First-principles data

Task: estimate the DFT-LDA result for Pd₃Co₃Si₂Ge (space group Pm, #6) (+6.75% shear strain between [001] and [010]).
Answer: magnetic moment per atom 0.17 Bohr magnetons per atom

Task: estimate the DFT (PBE) result for L12 Pt3Fe (space group Pm-3m) (remark: not the ground state).
Answer: magnetic moment per atom 1.09 Bohr magnetons per atom
In experiments on Pt3Fe (disordered, Fm-3m), the saturation moment per atom is 1 μB (disordered by plastic deformation, 24.9 at.% Fe).